As2Se3 in non-crystalline form, reaction As-Se + H2 → As-H + H-Se of one molecule with one As-Se bond, averaged over 3 representative bonds by r2SCAN+rVV10 (remark: barely checked against measurements; a learned potential made the glass; probably about 0.2 eV too low, to judge by coupled cluster on molecules; many such bonds gave no path; at some sites the attacked bond doesn't fully break) → transition state energy ETS (referenced to the free gas and pristine glass) 1.72 eV, ΔE‡ relative to the molecule's lowest minimum beside the bond 1.34 eV
amorphous MgSiO3, reaction Mg-O + H2 → Mg-H + H-O of one molecule with one Mg-O bond, lowest found in a search over such bonds by PBE0-D3(BJ) on r2SCAN+rVV10 geometries (remark: barely checked against measurements; a learned potential made the glass; probably about 0.2 eV too low, to judge by coupled cluster on molecules; the search is unsure in glasses with a metal; includes a lasting rearrangement of the glass; a higher saddle may lie on the way) → transition state energy ETS (referenced to the free gas and pristine glass) 1.06 eV
GeSe in non-crystalline form, reaction Ge-Ge + H2 → Ge-H + H-Ge of one molecule with one Ge-Ge bond, at one 2.52 Å bond picked as typical, with the attacked Ge bonded to 4 Ge, and the leaving Ge to 2 Se and 2 Ge at angles of 85°, 114° and 120° to the bond by PBE0-D3(BJ) on r2SCAN+rVV10 geometries (remark: barely checked against measurements; a learned potential made the glass; other bonds change too; probably about 0.2 eV too low, to judge by coupled cluster on molecules; the highest of 3 saddles) → transition state energy ETS (referenced to the free gas and pristine glass) 1.35 eV, ΔE‡ relative to the molecule's lowest minimum beside the bond 1.27 eV
a-Si:H (10% H, H12Si108 cell), reaction Si-Si + H2S → Si-SH + H-Si of one molecule with one Si-Si bond, at one 2.45 Å bond picked for a low product, with the attacked Si bonded to 1 H and 3 Si, and the leaving Si to 4 Si at angles of 109°, 119° and 122° to the bond by rev-vdW-DF2 on r2SCAN+rVV10 geometries (remark: barely checked against measurements; a learned potential made the glass; other bonds change too; some cells of the glass have a lower form; probably about 0.2 eV too low, to judge by coupled cluster on molecules) → transition state energy ETS (referenced to the free gas and pristine glass) 1.08 eV